DFT results

[HSE06 on r2SCAN geometries] SiC (#186), F_C at the Si-core 30° Shockley partial in the basal plane, 4H polytype, Burgers vector 1/3⟨1-100⟩, line along ⟨11-20⟩, glide plane (0001), core structure: glide set, with its core atoms paired along the line, one defect per 12.3 Å of line (remark: the same calculation in r2SCAN missed its lab check in Si): binding energy to the dislocation (positive = attractive) at a Fermi level 0.72 eV above the VBM = 1.02 eV, binding energy to the dislocation (positive = attractive) at a Fermi level 2.96 eV above the VBM = 2.89 eV
[LAK on r2SCAN geometries] melt-quenched amorphous InGaZnO4 (quench rate 3 K/ps), In atom (bonded to 5 O; 3.78 Å from the defect) at an O vacancy (charge 0; the missing O was bonded to 2 Ga and 1 Zn; nearest metals Ga at 1.4 Å, Zn at 1.4 Å, Ga at 2.1 Å, Zn at 3.5 Å and Zn at 3.6 Å) (remark: such values missed their lab check, which had only other elements; a learned potential made the glass; the sign means little, as η is near 1): C_Q(¹¹⁵In) = -139 MHz
[PBE0-D4//rev-vdW-DF2] solid Cd(Me)2, molecular crystal, sp. gr. P21/c, Z(primitive) = 4 (remark: the same calculation in rev-vdW-DF2 missed its lab check on differences between like compounds; melting and decomposition are ignored; this method overstates metal-organics' vapor pressures, on average over tenfold): log10 of the vapor pressure in Pa at -100 °C = -1.9, log10 of the vapor pressure in Pa at -50 °C = 1.5, log10 of the vapor pressure in Pa at 0 °C = 3.6, log10 of the vapor pressure in Pa at 25 °C = 4.4, sublimation point at 1 Torr = 236 K
[HSE06 on r2SCAN geometries] amorphous In-Ga-Zn oxide (In:Ga:Zn = 3:1:2), O atom (bonded to 3 In and 1 Zn at 2.09 to 2.36 Å), defect-free, quenched sample 4 (remark: such values missed their lab check; a learned potential made the glass): ¹⁷O QCC (C_Q) = 3.82 MHz
[r2SCAN with HSE06 band edges] c-In2O3, Si substitutional on In, 8a site, CN = 6 (O), d_avg = 2.18 Å (remark: a further charge may be stable; this method missed its lab check): upper limit of the stable charge-state range = 1 e, minimum stable charge q_min = 0.00 e
[r2SCAN-D4//ωB97X-D3(BJ)] gas-phase ligand-exchange reaction TaCl5 + Si2H6 → TaHCl4 + SiH3SiH2Cl (remark: not checked against measurements): ΔH of reaction at 298 K = 42.5 kJ mol⁻¹
[r2SCAN on r2SCAN+rVV10 geometries] gaseous chlorine monofluoride (ClF), Cl atom (bonded to F), isolated gas-phase molecule: ground-state Bader charge of Cl = 0.40 e, final-state partial charge on Cl from Bader analysis, including the charge of the core hole = 0.99 e
[hybrid DFT (HSE06)] rutile SnO2, vacancy on the Sn sublattice complexed with H in an interstitial position, charge-state-specific ground-state geometry (remark: the supercell may bias an open shell's anisotropy; not checked against measurements): ΔEf (q = -2, EF = E_VBM) at a hydrostatic volume change ΔV/V0 = -1.5% = 126 meV, ΔEf (q = -2, EF = E_VBM) at a hydrostatic volume change ΔV/V0 = +1.5% = -152 meV, E_form(ε_biax = -2%) − E_form(ε_biax = 0), (001) plane, q = -2, EF = EV = 289 meV, E_form(ε_biax = +2%) − E_form(ε_biax = 0), (001) plane, q = -2, EF = EV = -408 meV, change in defect formation energy at -1% strain under uniaxial stress along [100] for charge state -2, most favorable orientation, Fermi level at the VBM = 28 meV, change in defect formation energy at +1% strain under uniaxial stress along [100] for charge state -2, most favorable orientation, Fermi level at the VBM = -46 meV
[hybrid DFT (HSE06)] ZrGa2-type Al2Ti, DFT-r2SCAN optimised structure, a0 < c0 < b0: (ρ₀λ)_a, constant mean free path = 14.9 ×10⁻¹⁶ Ω m², ρ₀λ product along b (constant mean free path approximation) = 19.2 ×10⁻¹⁶ Ω m², ρλ along the c axis at constant λ = 24.3 ×10⁻¹⁶ Ω m², resistivity times electron mean free path (same λ for all states, from the directional mean of the conductivity) = 18.7 ×10⁻¹⁶ Ω m²
[PBE0-D3(BJ)//ωB97X-D3(BJ)] gaseous [CuI]2, name: copper monoiodide dimer: vertical ionization potential = 8.65 eV
[hybrid DFT (HSE06)] adatom of Cl on free-standing puckered monolayer GeS: favored charge state with the Fermi energy at the gap centre = -1 e, largest stable q (signed) = 1 e, most negative thermodynamically stable charge = -1 e
[harmonic transition-state theory on rev-vdW-DF2] the reaction CH3OH* → CH3* + OH* on Ir(111) (remark: this method missed its lab check on barriers): log10 of the rate constant of the forward reaction in s⁻¹ at 200 °C = -8.6, log10 of the rate constant of the forward reaction in s⁻¹ at 300 °C = -4.7, log10 of the rate constant of the forward reaction in s⁻¹ at 400 °C = -2.0, log10 of the reverse rate constant in s⁻¹ at 300 °C, per site at unit coverages = -5.9, log₁₀ of the surface reaction probability per collision from the gas phase at 300 °C = -15.4
[harmonic transition-state theory on RPBE//rev-vdW-DF2] surface decomposition of MoOI4* to MoI4* + O* on the Si termination of tetragonal-phase MoSi2(112) (remark: the surface itself rearranges; an earlier saddle may be higher): log10 of the rate constant of the forward reaction in s⁻¹ at 200 °C = 6.0, log10 of the rate constant of the forward reaction in s⁻¹ at 300 °C = 7.1, log10 of the rate constant of the forward reaction in s⁻¹ at 400 °C = 7.8
[rev-vdW-DF2//r2SCAN+rVV10] clean (110) surface of tungsten, reaction HfI4 → HfI3* + I* at a full inhibitor layer of pyridine (bound by pyridine → C5H4N* + ½ H2; 4.7 per nm²), less one molecule per cell,, surface cell area 1.48 nm² (remark: not checked against measurements; the inhibitors move aside, over an unknown barrier): reaction energy to the adsorbed products, relative to the separated reactants = -2.41 eV
[RPBE] a 2-atom Rh cluster on Al(111), lowest form found, including any reaction with the surface (remark: the same calculation in r2SCAN+rVV10 missed its lab check; it reacts with the surface, and a lower structure may well be missing): island binding energy per atom with respect to well-separated adatoms (> 0 if bound) = 0.05 eV, formation energy per metal atom (reference: bulk metal) = -0.26 eV, cohesive energy per atom of the adsorbed cluster, including its bonding to the surface, vs. free atoms (positive = bound) = 5.25 eV
[rev-vdW-DF2] reaction cyclo[C(CF3)CHC(CF3)OSiHO]* → SiHOC(CF3)(CHC(CF3)(O))* on Cu(111) (remark: not checked against measurements): reaction energy for separately adsorbed reactants and products = 0.97 eV
[r2SCAN+rVV10 with PBEsol's Born charges and ε∞] rutile-type TiO2 with 2 In on the Ti sublattice and 2 F on the O sublattice per 8-formula-unit cell, lowest arrangement found, stress-free, space group Amm2, the ideal rutile cell's axes a ≤ b, single domain at 0 K and fixed strain (remark: this method missed its lab check; undoped rutile TiO2 comes out much too soft): dielectric constant along b between fields of ±1 MV/cm = 58.9, b-axis induced polarization at E = 1 MV/cm (stiffer bias polarity) = 5.01 μC cm⁻², ESD at 1 MV/cm along b (stiffer bias polarity) = 2.44 J/cm³, field-induced polarization at 1 MV/cm along b in the softer sense = 5.24 μC cm⁻², energy stored per unit volume in a 1 MV/cm field along the softer of the ±b directions = 2.60 J/cm³
[DFT (PBEsol)] Ni2Si (#62), vacancies created by randomly removing Si atoms, 3.1 defects per 100 lattice sites, i.e. 9% of the Si sublattice: DOS at EF = 0.36 states/(eV atom)
[r2SCAN+rVV10//rev-vdW-DF2] single N atom bound to the Ru(0001) slab already carrying 1.9 C2H5C5H4 fragments per nm², supercell area of 1.59 nm² (remark: the same calculation in rev-vdW-DF2 missed its lab check on clean surfaces; the clean surface's cell may differ in width): change in adsorption energy relative to the clean surface (positive = weaker binding) = 0.11 eV
[ωB97M-V/SMD//B3LYP-D4] third transition state in the aqueous cleavage of the Si-O bond of Si(OSi(OH)3)2F-OSi(OH)3 (a cluster model of SiO2) by HF, 3 further explicit waters, etchant at 1 mol/L, associative path; at this point: Si-O breaks: WBI(Si–O_leaving) = 0.24, IAO net charge q(Si) of the central atom = 2.02 e, IAO charge on the leaving O = -0.87 e
[scalar-relativistic r2SCAN] neutral Si atom interacting with a neutral Pd atom in vacuum, lowest-energy spin-unrestricted solution found: mean-square total spin ⟨S²⟩ at a distance of 0.5 Å = 2.01, mean-square total spin ⟨S²⟩ at a distance of 0.6 Å = 0.00, mean-square total spin ⟨S²⟩ at a distance of 0.7 Å = 2.01, mean-square total spin ⟨S²⟩ at a distance of 0.8 Å = 2.03, mean-square total spin ⟨S²⟩ at a distance of 0.9 Å = 2.14, mean-square total spin ⟨S²⟩ at a distance of 1 Å = 2.02
[LAK on r2SCAN geometries] non-crystalline In–Ga–Zn oxide with [In]:[Ga]:[Zn] = 1:3:2, O atom (bonded to 1 In, 2 Ga and 1 Zn; 3.05 Å from the defect) at an O vacancy holding one H (charge -1; as H on metal; the missing O was bonded to 1 In and 2 Ga; nearest metals Ga at 1.5 Å, Ga at 1.7 Å, In at 2.7 Å, Zn at 3.1 Å and In at 3.5 Å) (remark: such values missed their lab check; a learned potential made the glass; metals trap two of the electrons, and in HSE06 such forms are almost never as stable as charge +1; the sign means little, as η is near 1): ¹⁷O QCC (C_Q) = 2.86 MHz
[r2SCAN+rVV10] HNMe2 adsorbed on bare Cu2O(111), molecular adsorbate, areal density 0.81 nm⁻²: adsorption energy E_ads (negative = exothermic) = -1.88 eV
[ωB97M-V//ωB97X-D3(BJ)] the gas-phase dissociative ionization e⁻ + TiCl4(OH2) → TiCl4 + H2O⁺ + 2 e⁻ (remark: not checked against measurements): thermochemical threshold Eth(0 K) = 12.80 eV
[ωB97X-D3(BJ)] gaseous InMe(dmae)⁺, singlet, cation of: (2-dimethylaminoethoxo)(methyl)indium: In–C distance (center to ligand) = 2.086 Å, distance between the indium and oxygen atoms = 1.948 Å, distance between the indium and nitrogen atoms = 2.249 Å, θ(C–In–N) = 124 °, θ(C–In–O) = 152 °, θ(N–In–O) = 84 °
[r2SCAN+rVV10//rev-vdW-DF2] reaction Al(CH3CH(CH2)CH3)2(Cp)* → Al(CH3CH(CH2)CH3)(Cp)* + CH3CH(CH2)CH3* on Al-terminated Al3Ti(110) (remark: the same calculation in rev-vdW-DF2 missed its lab check; the path may rise further; only an estimate, as no saddle converged): activation energy (Ea) relative to the adsorbed reactant state = 0.79 eV, transition-state level on the energy profile, with the gas-phase reactant as zero = -0.05 eV
[DFT (PBEsol)] otherwise H-covered Si(110), band of the bend of H bonded to two Si (one mode per cell) at the reacting site after the step SiH2Cl* → SiH* + HCl(g) (at two bonded surface atoms (Ge-SiH2Cl and Ge-H)), 1.3 nm² cell (remark: not checked against measurements; the product may have lower forms): per-cell infrared absorption intensity for light polarized normal to the surface = 2.1 km/mol
[DFT (r2SCAN)] t-phase Hf0.5Zr0.5O2 (P42/nmc) with 9.38% Pb (cation-site basis) and 4.69% compensating O vacancies (O-site basis), unstressed, disorder represented by a single Zr15Hf14Pb3O61 quasirandom cell (remark: the same calculation in r2SCAN+rVV10 missed its lab check; the tetragonal cell is distorted, and is tetragonal only on average): relative energy (polar Pca2_1 phase = 0) = -15.2 meV per formula unit
[r2SCAN+rVV10] a-HfO2 with an areal fluorine density of 6.7×10¹⁴ cm⁻², reaction Hf* + PMe3(g) → Hf(PMe3)* at a top Hf atom (originally bonded to 5 F and 1 O), 1.19 nm² supercell (remark: not checked against measurements; a state may be metastable; one patch of a glass that a learned potential made; the surface is metastable, as it has a lower form): ligand uptake energy (negative = exothermic) = -1.38 eV
[r2SCAN-D4/SMD//B3LYP-D4] the aqueous cleavage of the Si-N bond of SiCl(OH)2-NHSiH3 (a cluster model of nitride with leftover Cl) by HF, 3 further explicit waters, etchant at 1 mol/L, associative path (remark: this method missed its lab check; ωB97M-V's Si-N barriers are far below those from measured etch rates): Gibbs energy of activation at 25 °C taken as the largest increase from the reactants or any preceding minimum = 38.7 kJ mol⁻¹, log10(k_Eyring/s⁻¹) per bond at 25 °C with 1 mol/L etchant = 6.0
[scalar-relativistic PBE0] neutral Ni atom interacting with a neutral Zr atom in vacuum, lowest-lying state found, central collision (b = 0), energy in the centre-of-mass frame (remark: not checked against measurements): minimum internuclear distance at a collision energy of 1 eV = 1.659 Å, minimum internuclear distance at a collision energy of 3 eV = 1.577 Å, minimum internuclear distance at a collision energy of 10 eV = 1.422 Å, minimum internuclear distance at a collision energy of 30 eV = 1.236 Å, minimum internuclear distance at a collision energy of 100 eV = 1.005 Å, minimum internuclear distance at a collision energy of 300 eV = 0.799 Å
[transition-state theory on rev-vdW-DF2//r2SCAN+rVV10] a-Si3N4 surface bearing 4.3 NH2 groups and 4.3 NH groups per nm², reaction MoOF4 → MoOF3* + F* at a full inhibitor layer of acetic acid (bound by AcOH + NH2* → C2H3O2* + NH3; 4.3 per nm²), less one molecule per cell,, 1.16 nm² supercell, gas pressure 10 Pa (remark: not checked against measurements; from a constrained structure, not a true saddle; its edge-sharing tetrahedra may be unusually reactive; one patch of a glass that a learned potential made; other bonds change too; the product can fall back, so it assumes a further step that takes 1 s; the slab has a lower form; the true top may be higher; with estimated vibrations): log10 of the net turnover frequency in s⁻¹ at 250 °C, neglecting competing reactions = -1.4, log10 of the net turnover frequency in s⁻¹ at 400 °C, neglecting competing reactions = -3.9, log10 of the net turnover frequency in s⁻¹ at 550 °C, neglecting competing reactions = -5.5